r2SCAN on r2SCAN+rVV10 geometries predicts that a Si atom (in C6H18SbSi2Sn; bonded to 3 C and Sb; one of 2 alike) of the adsorbed product of the step O-SnCl* + Sb(SiMe3)3 → O-Sn(Sb(SiMe3)2)* + SiMe3Cl (earlier: SnCl2 binds at O-H and loses Cl as HCl) on α-cristobalite SiO2 (101) with silanol number α_OH = 4.9 nm⁻² (single silanols) (areal coverage of 0.61 per square nanometer) (remark: the product may have lower forms) has a Bader atomic charge q(Si) in the electronic ground state of 2.18 e.

r²SCAN predicts that a freestanding 0.39-nm-thick (001)-oriented thin film of ditungsten nitride (space group No. 141) (6-layer slab, both surfaces W-terminated and cut 0.14 Å above the underlying N layer, T = 300 K, transport along the higher-conductance in-plane <100> direction, atomic-sphere projection) has a relative contribution of atomic layer 1 from the top (tungsten) to the ballistic conductance of 33.0 %, a relative contribution of atomic layer 2 from the top (nitrogen) to the ballistic conductance of 2.9 % and a relative contribution of atomic layer 3 from the top (tungsten) to the ballistic conductance of 14.1 %.

r²SCAN gives B at the Σ11 (332) symmetric tilt grain boundary about [1-10] in bcc W (solute swapped for a W atom 0.6 Å from the plane of the boundary, one per 0.94 nm² of boundary area) (remark: this method missed its lab check) a solute trapping energy relative to an interstitial site in bulk W, negative if trapped of -1.94 eV.

HSE06 on r2SCAN+rVV10 geometries predicts that La-substituted ZnO in the rocksalt structure (cation-site occupancy: 8.33% La, 4.17% compensating vacancies) (fully relaxed Zn42La4O48 supercell, one special quasi-random structure) (remark: the same calculation in r2SCAN+rVV10 missed its lab check) has a ΔE relative to wurtzite of 215.1 meV per formula unit.